Computed values

the gas-phase ligand exchange NbI5 + AlCl3 → NbClI4 + AlCl2I was studied in ωB97X-D3(BJ), where its distance between the Nb and I atoms of the reacting bond in the first reactant equals 2.60 Å, its Mayer bond order of the reacting Nb-I bond in the first reactant equals 1.27, its Hirshfeld charge q_Nb in reactant 1 equals 0.46 e, its reacting Al-Cl bond distance in reactant 2 equals 2.07 Å, its Mayer bond order in reactant 2 of the Al–Cl bond involved in the reaction equals 1.27 and its Hirshfeld charge at the Al center of the second reactant equals 0.54 e.